- the reaction AlH3* + NiCl2* → AlH3Cl* + NiCl* on Al/Ni-terminated NiAl(110): rev-vdW-DF2 (remark: this method puts whole depositions too far uphill) reaction energy E_rxn, non-interacting separate adsorbates -0.43 eV
- scandium-doped tetragonal ZrO₂ (P42/nmc), 6.25% of cation sites, with O vacancies on 1.56% (compensating) plus 1.56% (uncompensated) of O sites, cell and ions relaxed to zero stress, single Zr₃₀Sc₂O₆₂ SQS cell: DFT (LDA) (remark: the same calculation in r2SCAN+rVV10 missed its lab check) ⟨ε^S⟩, static relative permittivity 37.9, minimum principal value of the static relative permittivity tensor at fixed strain 22.1, middle eigenvalue of the static dielectric tensor at fixed strain 44.9, greatest principal value of the static relative permittivity tensor at zero strain change 46.7
- bare W(110) surface relative to amorphous SiO₂ with 4.1 OH nm⁻², initial uptake of tricarbonyl(trimethylenemethane)ruthenium after the inhibitor butanal (100 Pa; a layer with a one-molecule gap in each cell wherever it stays), under 10 Pa of precursor: transition-state theory on r2SCAN+rVV10 (no better than guessing on published processes) (remark: this method missed its lab check on sticking probabilities; first steps on ideal surfaces, not a film's selectivity; one patch of a glass that a learned potential made; the limits are for a further step that takes 1 s or no time; the reference surface relaxed to a lower form; the slab has a lower form; this approach missed its lab check on selectivity; uptake on W(110) is rough) lower limit of log10 of the uptake-rate ratio W(110)/SiO₂ at 150 °C 1.8, lower limit of log10 of the uptake-rate ratio W(110)/SiO₂ at 250 °C 1.1, lower limit of log10 of the uptake-rate ratio W(110)/SiO₂ at 350 °C 0.7, upper end of the range of log10(rate on W(110) / rate on SiO₂) for uptake at 150 °C 4.2, upper end of the range of log10(rate on W(110) / rate on SiO₂) for uptake at 250 °C 2.6, upper end of the range of log10(rate on W(110) / rate on SiO₂) for uptake at 350 °C 4.0
- Si0.5Ge0.5(100)-(2×1), with one H on each dimer atom versus amorphous SiO2 with 4.1 OH per nm², initial uptake of tricarbonyl(trimethylenemethane)ruthenium after the inhibitor (dimethylamino)trimethylsilane (100 Pa; a layer with a one-molecule gap in each cell wherever it stays), under 10 Pa of precursor: transition-state theory on r2SCAN+rVV10 (no better than guessing on published processes) (remark: this method missed its lab check on sticking probabilities; first steps on ideal surfaces, not a film's selectivity; one patch of a glass that a learned potential made; the limits are for a further step that takes 1 s or no time; the reference surface relaxed to a lower form; the slab has a lower form; this approach missed its lab check on selectivity; uptake on H-terminated SiGe is rough; uptake on SiO2 is rough) common logarithm of the uptake rate on H-terminated SiGe normalized to that on SiO₂ (lower limit, 250 °C) 0.5, upper bound on the base-10 logarithm of the ratio of the uptake rate on hydrogen-passivated SiGe to that on SiO₂ at 250 °C 2.3
- substitution step from [ReO₂F₂(OH)(H₂O)] + HF to [ReO₂F₃(H₂O)] + H₂O in water: ωB97M-V/SMD//B3LYP-D4 with no outer waters (remark: not checked against measurements, and ωB97M-V/SMD's mean absolute error on binding constants is 8.1 log units) logarithm of the equilibrium constant (log_10 K) at 25 °C 0.6, standard reaction free energy ΔG° at 25 °C -3.4 kJ/mol
- Q³ α-cristobalite SiO₂(101) surface (4.9 SiOH nm⁻²), band of the Hf-Cl stretch of Cl bonded to Hf (the higher in wavenumber of 2 such; one mode per cell) at the reacting site after the step O-HfCl3* + N2H4 → O-HfCl2(NHNH2)* + HCl (earlier: HfCl4 binds at O-H and loses Cl as HCl), 1.6 nm² surface cell: DFT-PBEsol (remark: not checked against measurements; the product may have lower forms; less sure, as it couples to atoms that were held) integrated IR absorption intensity per cell, polarised along the surface normal 16 km/mol
- bond scission of adsorbed CF₂O that gives CF₂* and O* on ruthenium (0001): harmonic transition-state theory on r2SCAN+rVV10//rev-vdW-DF2 (remark: the same calculation in rev-vdW-DF2 missed its lab check on barriers) log10(k1/s⁻¹), forward step, T = 200 °C 5.0, log10(k1/s⁻¹), forward step, T = 300 °C 6.4, log10(k1/s⁻¹), forward step, T = 400 °C 7.5, log10(k_rev/s⁻¹) at 300 °C, per site at unit coverages 0.6, log10 of the reactive uptake coefficient per gas-surface collision at T = 300 °C -1.1
- Ga₂O₃ (amorphous), Ga atom (bonded to 4 O; to 5 O without the defect; 2.27 Å from the defect) at an O vacancy (charge +2; the missing O was bonded to 4 Ga; nearest metals Ga at 2.1 Å, Ga at 2.2 Å, Ga at 2.3 Å, Ga at 2.4 Å and Ga at 3.3 Å): HSE06 on r2SCAN geometries (remark: such values missed their lab check; a learned potential made the glass) ⁷¹Ga quadrupole coupling constant (C_Q) -16.5 MHz
- a-InGaZnO₄ (cooling rate 270 K/ps), O atom (bonded to 2 In and 1 Zn; 3.05 Å from the defect) at an O vacancy holding two H (charge +2; as one H on metal and a hydroxyl; the missing O was bonded to 3 Zn; nearest metals Zn at 1.8 Å, Zn at 2.2 Å, Zn at 2.5 Å, Zn at 3.2 Å and In at 3.7 Å): LAK on r2SCAN geometries (remark: such values missed their lab check; a learned potential made the glass) ¹⁷O quadrupole coupling constant (C_Q) 3.68 MHz
- dissociation of CFClBr₂ into CClBr₂ and F in the gas phase: PBE0-D3(BJ)//ωB97X-D3(BJ) (remark: not checked against measurements) 0 K bond dissociation energy 4.29 eV
- gas-phase ion-pair formation e⁻ + Mo(NtBu)2Cl2 → Mo(NtBu)2Cl⁺ + Cl⁻ + e⁻: PBE0-D3(BJ)//ωB97X-D3(BJ) (remark: not checked against measurements) 0 K thermochemical threshold energy 7.92 eV
- native cobalt oxide, modelled as wurtzite CoO(0001) with 5.7 bridging OH/nm², reaction [C4H9S]* + Hf(NMe2)4 → NMe2* + [C4H9S]Hf(NMe2)3 (Hf(NMe2)4 = tetrakis(dimethylamido)hafnium) at a full inhibitor layer of butanethiol (bound by BuSH + OH* → C4H9S* + H2O; 5.7 per nm²), less one molecule per cell,, A = 1.40 nm², P = 10 Pa: transition-state theory on optB88-vdW//r2SCAN+rVV10 (remark: not checked against measurements; from a constrained structure, not a true saddle; the final products' energy is unknown; this method nearly closes the oxide's gap; with estimated vibrations) log10 of net reaction events per site per second at 150 °C, disregarding competing reactions -55.3, log10 of net reaction events per site per second at 250 °C, disregarding competing reactions -45.8, log10 of net reaction events per site per second at 350 °C, disregarding competing reactions -39.3
- post-reaction complex for the gas-phase ligand metathesis Rh(CH₂CHCH₂)₃ + BH₃ → RhH(CH₂CHCH₂)₂ + BH₂CH₂CHCH₂, in the singlet electronic state: r2SCAN-D4//ωB97X-D3(BJ) (remark: not checked against measurements) ΔH(298 K) relative to separated reactants -110.5 kJ/mol
- amorphous In-Ga-Zn-O (In:Ga:Zn = 5:1:3), O atom (bonded to 3 In; 3.25 Å from the defect) at an O vacancy (charge 0; the missing O was bonded to 4 In; nearest metals In at 1.8 Å, In at 2.2 Å, In at 2.3 Å, In at 2.5 Å and In at 3.7 Å): LAK on r2SCAN geometries (remark: such values missed their lab check; a learned potential made the glass) ¹⁷O quadrupole coupling constant (C_Q) 4.10 MHz
- slab model of the monoclinic ZrO₂ (011) surface (P21/c, free-standing, 8 cation layers), H₂O adsorbed on both faces, 3 per 38 Å² on each: r2SCAN+rVV10 (remark: not checked against measurements) surface stress f along the 5.13 Å cell axis (f > 0 for tension) 0.14 N/m, surface stress component perpendicular to the 5.13 Å axis (positive in tension) 0.06 N/m, unsigned shear surface stress along the cell's 5.13 Å side 0.31 N/m
- uncovered Mo(110) compared with a SiOCH surrogate, methylated amorphous SiO₂ carrying 2.8 Si-bound CH₃ and 1.4 OH per nm², initial uptake of MoCl5 after the inhibitor acetylacetone (enol) (100 Pa; a layer with a one-molecule gap in each cell wherever it stays), under 10 Pa of precursor: transition-state theory on rev-vdW-DF2//r2SCAN+rVV10 (no better than guessing on published processes) (remark: this method missed its lab check on sticking probabilities; first steps on ideal surfaces, not a film's selectivity; one patch of a glass that a learned potential made; the slab may have a lower form; this approach missed its lab check on selectivity; uptake on Mo(110) may be too high) log10(R_Mo(110)/R_SiOCH) for uptake at 250 °C 4.2, log10(R_Mo(110)/R_SiOCH) for uptake at 400 °C 4.3
- tetragonal (P42/nmc) phase of HfO₂ doped with Y on 6.25% of cation sites, with 1.56% of the O sites vacant for charge compensation, lattice-matched to the polar phase's (111) plane under -3% biaxial strain, own minimum-energy orientation, cation disorder from a single Hf₃₀Y₂O₆₃ SQS: DFT (LDA) (remark: not checked against measurements; the tetragonal cell is distorted, and is tetragonal only on average) shortest pseudocubic lattice parameter 5.060 angstrom, length of the middle pseudocubic axis 5.078 angstrom, longest pseudocubic lattice parameter 5.190 angstrom
- WC [P6̄m2], freestanding 1.19-nm-diameter nanowire oriented along the [101̄0] direction, 54-atom W₂₇C₂₇ repeat unit: PBEsol on rescaled r2SCAN geometries (remark: this method missed its lab check on elements' work functions) work function 4.48 eV
- GaN capped with Si₃N₄ on its polar surfaces, Si atom (bonded to 4 N at 1.69 to 1.81 Å; 2.9 Å from the defect's centre; 3.2 Å into the amorphous Si3N4 from the interface at the N face (000-1) of GaN) at an N vacancy (charge +1; 5.5 Å into the amorphous Si3N4 from the interface at the Ga face (0001) of GaN) in a stack: HSE06 ΔSCF (remark: atoms' shifts narrowly missed their lab check; one small model of the interface; the frozen core made Si's shifts 12% too large in test molecules) ΔEB(Si 2p) relative to the same atom in the defect-free system 0.70 eV
- gaseous Nb2Br10 in the saturated vapor over solid Nb2Br10, molecular crystal, space group P-1, 1 formula unit per primitive cell: r2SCAN-D4//rev-vdW-DF2 (remark: the same calculation in rev-vdW-DF2 missed its lab check on differences between like compounds; melting and decomposition are ignored) mole fraction at the temperature giving a vapor pressure of 1 Torr 8.4e-06
- WSi₂ [I4/mmm], Ge randomly substituted for Si, 5% of Si sites, equivalent to 3.2 per 100 total lattice sites: r2SCAN on PBEsol geometries DOS at EF 0.083 states/(eV atom)
- the reaction CH3O* → CH3* + O* on W(110): RPBE//rev-vdW-DF2 ETS − EIS, with the adsorbed reactant as initial state 1.08 eV
- interstitial H in amorphous In-Ga-Zn oxide (In:Ga:Zn = 1:1:2), mean over 9 sites with 1 In + 2 Zn around the hydroxyl's O, Fermi level at the conduction band minimum, against ½H2: hybrid DFT (HSE06) (remark: a learned potential made the glass; not checked against measurements) defect formation energy, q = +1 -0.71 eV
- monoclinic HfO₂, N substituting for O, 3-coordinate O site, mean O–Hf bond length 2.08 Å, spin-only moments 1 μB (charge +6) and 0 μB (charge +5), charge +5 in a higher-lying local minimum: DD-r2SCAN (remark: it has rearranged away from the named sites; an unsure charge correction; the host itself traps this carrier about as well) (5+/6+) thermodynamic transition level above the valence band edge 0.83 eV, (5+/6+) thermodynamic transition level below the conduction band edge 5.75 eV